compound, symmetry, system, method, density of states N(E) averaged over approximately E_F ± 0.2 eV [states/eV per atom], Fermi velocity averaged over the Fermi surface [10⁵ m/s]
CuBi, R-3m, on the lattice of CuIn, revPBE, 0.324, 13.30